Computed values

HISS gives interstitial hydrogen near the interface between amorphous Al2O3 and the underlying amorphous InGa3Zn2O8 (5.5 Å from interface 2 in a-InGa3Zn2O8, bonded to 1 O for q = +1 and to 2 Ga for q = -1) (remark: one site in one model; shallow levels aren't counted) an equilibrium charge state over the entire bandgap of amorphous InGa3Zn2O8 of 1 e. PBE0-D3(BJ) gives gaseous [MoCl5]2 (remark: a ground state's spin is unsure) a smallest Mo-Cl interatomic distance, central atom to ligand of 2.247 Å, a maximum centre–ligand Mo–Cl bond distance of 2.525 Å, a central Mo atomic charge from intrinsic atomic orbitals of 1.19 e, a Bader partial charge on the Mo centre of 2.14 e and an intramolecular distance between the two central atoms of 3.807 Å. r2SCAN+rVV10 predicts that a gain peak (mostly the O-H stretch of hydrogen-bonded OH bonded to two Hf; the lower in wavenumber of 2 such) in the infrared difference spectrum (after less before, reacting groups only, field normal to the surface, 20 cm-1 line width) of the step O-H* + SiMe3(NMe2) → O-SiMe3* + HNMe2 on hydroxylated monoclinic HfO2(001), with 7.6 bridging OH per nm² (1.1 nm² cell) (remark: such values missed their lab check in r2SCAN+rVV10; the product may have lower forms) has a wave number (harmonic) of 3264 1/cm. ωB97M-V/SMD//B3LYP-D4 with no outer waters predicts that the reaction of [Si(H2SiO4)(OH)3]⁻ with H4SiO4 in water to give [Si(H2SiO4)(H3SiO4)(OH)2]⁻ and H2O (ligand, in any protonation state: silicate) (remark: not checked against measurements, and ωB97M-V/SMD's mean absolute error on binding constants is 8.1 log units) has a log10 equilibrium constant (25 °C) of 4.4 and a ΔG°_rxn(25 °C) of -24.8 kJ mol⁻¹. scalar-relativistic PBE0 predicts that an isolated pair of neutral W and Tl atoms (lowest electronic state found, relative to the separate atoms) (remark: not checked against measurements) has a potential energy of interaction with the atoms 1 Å apart of 338.8 eV and a potential energy of interaction with the atoms 1.1 Å apart of 215.9 eV. harmonic transition-state theory on rev-vdW-DF2 predicts that CHCHCHCHCHCC(ads) → CCHCHCHCHCC(ads) + H(ads) on the Mo(110) surface (remark: this method missed its lab check on barriers) has a log10 of the forward rate coefficient in s⁻¹ at 200 °C of 8.1, a log10 of the forward rate coefficient in s⁻¹ at 300 °C of 8.9, a log10 of the forward rate coefficient in s⁻¹ at 400 °C of 9.5 and a lg(k_rev/s⁻¹) at 300 °C, site-normalised, unit coverages of 5.6. PBEsol + Landauer transport predicts that the rock-salt TiN(001) / bcc W(110) junction (layers listed bottom to top, 12:15 commensurate supercell, up to 1.7% strain, close-packed directions misaligned by 8° between successive crystals) (remark: the same calculation in r2SCAN missed its lab check on sharp joins of pure metals; an idealized interface) has a resistance-area product of 1.54 fΩ m², an average reflection probability for electrons incident from the lower TiN of 64.9 %, a ⟨R⟩ for electrons impinging from the top W lead of 55.8 % and a G/A (Landauer) of 0.3922 ×10¹⁵ S/m². r2SCAN + Boltzmann transport with a constant mean free path predicts that Li5In4 (space group P-3m1) (relaxed using the r2SCAN functional) (remark: not checked against measurements) has a transverse orbital magnetoresistance Δρ/ρ at Bλ = 100 T nm (averaged over three axes) of 1.7 %, a transverse orbital magnetoresistance Δρ/ρ at Bλ = 1000 T nm (averaged over three axes) of 34 %, an orbital contribution to the longitudinal magnetoresistance at Bλ = 100 T nm, averaged over x, y and z of 0.86 % and an orbital contribution to the longitudinal magnetoresistance at Bλ = 1000 T nm, averaged over x, y and z of 27 %. B3LYP-D4/C-PCM gives the first transition state in the aqueous cleavage of the Si-H bond of Si(OH)3-H by HF (3 further explicit waters, etchant at 1 mol/L, associative path; at this point: Si-F forms and 2 H transfers) a silicon–hydrogen separation along the bond to the leaving group of 1.477 Å, an unsigned wavenumber of the imaginary mode of 460 1/cm, an incipient Si–F bond length of 1.903 Å and an entering group–reaction centre–leaving group angle of 84 degrees. ωB97M-V//ωB97X-D3(BJ) predicts that gaseous SeS2 (name: selenium disulfide) (remark: spin-contaminated) has a spin multiplicity of the lowest electronic state of 1. RPBE ΔSCF on r2SCAN+rVV10 geometries gives a surface Ti atom (bonded to 5 N, and to F of the adsorbate; 0.1 Å below the adsorbate-free surface's top heavy atom) beside reacted hexafluorobutadiene (split into C4F5 (on Ti) and F (on Ti)) on bare TiN(100) (coverage 0.86 per nm²) (remark: its lab check passed, but had no case like this; other products may be lower) a XPS chemical shift of Ti 2p3/2 from the substrate component of 0.18 eV. r2SCAN ΔSCF on r2SCAN+rVV10 geometries predicts that a surface Zn atom (bonded to 3 O, and to O of the adsorbate; 1.6 Å below the adsorbate-free surface's top heavy atom) beside intact adsorbed hexafluoroacetylacetone (enol) on clean amorphous InGaZnO4 surface (surface concentration Γ = 0.86 nm⁻²) (remark: its lab check passed, but had no case like this; one small patch, and a learned potential made the glass; its calibration, in a metal, may not carry over; at best metastable, as a reacted form is lower; a bond of the surface opens) has a Zn 2p3/2 core-level binding energy (CLBE, from the surface's pre-adsorption vacuum level, aligned to one measured peak) of 1027.30 eV. DLPNO-CCSD(T)/CBS//B3LYP-D4 plus ωB97M-V/SMD solvation gives the aqueous cleavage of the Si-C bond of SiF3-CH3 (a cluster model of a low-k organosilicate) by HF2⁻ (4 further explicit waters, etchant at 1 mol/L, associative path) (remark: this method missed its lab check) a Gibbs free energy of the product complex relative to the separated reactants at 25 °C of -130.1 kJ mol⁻¹. optB88-vdW//r2SCAN+rVV10 gives MoCl5 adsorbed on a full inhibitor layer of benzotriazole (bound by benzotriazole + NH2* → C6H4N3* + NH3; 3.4 per nm²), less one molecule per cell, on a-Si3N4 slab terminated by NH2 (4.3 nm⁻²) and NH (4.3 nm⁻²) (in-plane cell area 1.16 nm²) (remark: not checked against measurements; one patch of a glass that a learned potential made; the slab has a lower form) a ΔE_ads for the molecularly adsorbed state (negative = stable) of -1.44 eV. one-shot HSE06 on r2SCAN+rVV10 orbitals and geometries gives a free-standing (110) slab of tetragonal (P42/nmc) Hf0.5Zr0.5O2 with 2 cation layers (orientation given in the axes of a 3.6 × 3.6 × 5.2 Å cell, Hf planes alternating with Zr planes, 2 H2O per surface, in-plane cell area 26 Å²) (remark: the same calculation in r2SCAN+rVV10 missed its lab check) a γ_surf (mean of both faces, relative to the crystal and free H2O at 0 K) of -0.12 J/m². ωB97M-V//ωB97X-D3(BJ) gives the gas-phase dissociative ionization e⁻ + MoOF4 → MoF4 + O⁺ + 2 e⁻ (remark: not checked against measurements) a thermochemical onset at 0 K of 19.36 eV. r2SCAN on r2SCAN+rVV10 geometries predicts that one NO molecule in amorphous silicon oxycarbide with 9% C and no H (modelled as Si42C10O64) (at one cell's bottleneck, centred 2.82 Å from the nearest atom of the undisturbed glass, closest contact N to O 2.87 Å) (remark: not checked against measurements; the glass is a bond-switching model; the search can miss sites where the gas takes an electron or reacts; what the saddle joins is unconfirmed; the top is approximate, as no saddle converged) has an energy barrier for permeation from the gas phase to the highest saddle point on the most favourable path through the glass of -0.02 eV and a diffusion barrier (highest point on the lowest-barrier path through the glass, relative to the lowest-energy site) of 0.12 eV. r2SCAN+rVV10//rev-vdW-DF2 gives the reaction Sc(Me-amd)3(g) + 2 [AlCl3]2(g) + 4 H2(g) → Al3Sc(s) + Al(Me-amd)Cl2(g) + 2 CH3CHNCH3(g) + 2 HCN(g) + 10 HCl(g) (Me-amd: N,N'-dimethylacetamidinate) (remark: this method missed its lab check, putting depositions too far uphill) a ΔE_el for the reaction of 18.17 eV, a Gibbs reaction energy at 200 °C, all gases at 1 bar each of 11.93 eV, a Gibbs reaction energy at 300 °C, all gases at 1 bar each of 10.73 eV and a Gibbs reaction energy at 400 °C, all gases at 1 bar each of 9.55 eV. PBEsol on r2SCAN+rVV10 geometries predicts that SrTiO3 perovskite ((111) film at +3% biaxial strain, space group Cc, pseudocubic axes a ≤ b ≤ c) (remark: not checked against measurements) has a mean Born dynamical charge of strontium in the a direction of 2.56 e, an average Born effective charge of Sr along the b axis of 2.56 e, a mean Z*_cc(Sr) of 2.56 e, a mean Born dynamical charge of titanium in the a direction of 6.25 e, an average Born effective charge of Ti along the b axis of 6.42 e and a mean Z*_cc(Ti) of 6.43 e. RPBE//r2SCAN+rVV10 gives the removal of one surface atom as TiBr4(g) on a-TiO2(101) (a = anatase), initially bare, with 2.6 O per nm² each replaced by 2 Br (1.16 nm² slab cell) (remark: not checked against measurements; an upper bound) a lowest removal energy found among the sites, with any ligands supplied by the surface of 2.36 eV. rev-vdW-DF2 gives TiI4* → TiI3* + I* on the Si-terminated C54-TiSi2(111) surface (remark: this method puts whole depositions too far uphill) a reaction energy E_rxn, non-interacting separate adsorbates of -0.67 eV. harmonic transition-state theory on RPBE//rev-vdW-DF2 predicts that the CH3N(CH)CHCN(CH2)CH3* + O* → CH3N(C)CHCN(CH2)CH3* + OH* step on the (0001) surface of Co (remark: close to its periodic image, so may depend on the cell's size) has a log10 of the forward reaction rate per site in s⁻¹ at unit coverages and 200 °C of 0.6, a log10 of the forward reaction rate per site in s⁻¹ at unit coverages and 300 °C of 2.8, a log10 of the forward reaction rate per site in s⁻¹ at unit coverages and 400 °C of 4.4 and a lg(k_rev/s⁻¹) at 300 °C, site-normalised, unit coverages of -1.0. r2SCAN + Boltzmann transport with a constant mean free path predicts that Hf3Ni7 (space group P-1) (r²SCAN geometry, a < b < c setting) (remark: not checked against measurements) has a transverse orbital magnetoresistance Δρ/ρ at Bλ = 100 T nm (averaged over three axes) of 3.4 %, a transverse orbital magnetoresistance Δρ/ρ at Bλ = 1000 T nm (averaged over three axes) of 77 %, an orbital contribution to the longitudinal magnetoresistance at Bλ = 100 T nm, averaged over x, y and z of 2.0 % and an orbital contribution to the longitudinal magnetoresistance at Bλ = 1000 T nm, averaged over x, y and z of 37 %. PBE0-D3(BJ)//ωB97X-D3(BJ) gives the gas-phase dissociative electron attachment e⁻ + SnMe3(OAc) → SnMe3⁻ + OAc (remark: not checked against measurements) a thermochemical onset at 0 K of 2.45 eV.